DFT results

RPBE//rev-vdW-DF2 run on the reaction CH3OH* → CH2OH* + H* on Rh(211) precovered with 2.8 CH2CHCH2 per nm², 1.07 nm² cell (remark: the reactant is unbound in this method, so this means little) finished: intrinsic activation energy of the surface step, from the adsorbed reactant = 0.95 eV
optB88-vdW//rev-vdW-DF2 run on reaction Ir(EtCp)(chd)* → Ir(cyclo[CH2CHCHCHCHCH])(EtCp)* + H* on Ir(111) precovered with 5.0 O per nm², 1.61 nm² cell, chd: 1,3-cyclohexadiene (remark: the same calculation in rev-vdW-DF2 missed its lab check on clean surfaces' barriers; an adsorbed state may be short-lived) finished: intrinsic activation energy of the surface step, from the adsorbed reactant = 0.49 eV